According to rev-vdW-DF2, K on the Cs site (K_Cs) in Cs₂SbOF₅ (I4mm, #107) (1 in 8) has a calculated gap between filled and empty levels of 2.415 eV.

According to PBEsol+D3, a 2D sheet of 4H-PbI₂ (P6₃mc, #186) (4 layers) has an ionization potential of 6.02 eV.

At the r2SCAN+D3(BJ)-ATM level, Si substituting for Mo in Mo2Ga2C (P63/mmc) (1 in 16) shows a density of states within about 0.4 eV of the Fermi level of 0.411 states/eV per atom.

According to DFT-PBEsol, the (0 0 1) GdP₅ surface (P2₁/m, #11) (5.2 Å film) (remark: doubtful: the cells may differ in a second way, such as a distortion that only some of them made, so their differences needn't come from the stated change) has a distance between the film's outermost nuclei of 6.326 Å and a shortest distance between two atoms of 2.133 Å.